LaIr₃Ge₂ (No. 191), -1.5% [11̄00] uniaxial strain
functional: PBEsol
avg. transverse strain εT: 0.358 %

wurtzite CuI (No. 186), +1% [0001] uniaxial strain
functional: PBE
avg. transverse strain εT: -0.253 %

HfZr₂NbO₈ (No. 82), -3% [001] uniaxial strain
functional: PBE
avg. transverse strain εT: 0.331 %

A-type La₂O₃, +0.75% [11̄00] uniaxial strain
functional: PBEsol
avg. transverse strain εT: -0.314 %

Pb2SSe (P4/mmm), -2% uniaxial strain along [001]
functional: PBEsol
avg. transverse strain εT: 0.188 %

TaSiC₂ (No. 156), +2.25% [0001] uniaxial strain
functional: PBE
avg. transverse strain εT: -0.452 %

In₃AlP₂As₂ (No. 160), +1.5% [11̄00] uniaxial strain
functional: PBE
avg. transverse strain εT: -0.378 %

t-ZrO₂, +1% [110] uniaxial strain
functional: PBEsol
avg. transverse strain εT: -0.194 %

ZrNbO₄ (No. 123), +1.6% [001] uniaxial strain
functional: PBE
avg. transverse strain εT: -0.314 %

hexagonal WO₃ (No. 191), -0.8% [0001] uniaxial strain
functional: PBEsol
avg. transverse strain εT: 0.056 %

In₅Al₂P₂As₅ (No. 160), -1% [0001] uniaxial strain
functional: PBEsol
avg. transverse strain εT: 0.234 %

HfTiSn₂O₈ (No. 156), +0.5% [0001] uniaxial strain
functional: PBE
avg. transverse strain εT: -0.198 %

10H-ZnS, +2.4% [0001] uniaxial strain
functional: PBE
avg. transverse strain εT: -0.522 %

Al2O3 (R3m), +1.5% uniaxial strain along [11-20]
functional: PBE
avg. transverse strain εT: -0.497 %

ZnSiSb₂ (No. 156), +1.2% [0001] uniaxial strain
functional: PBE
avg. transverse strain εT: -0.222 %

SrCo₂P₂ (No. 139), -0.8% [001] uniaxial strain
functional: PBEsol
remark: doubtful
avg. transverse strain εT: 0.259 %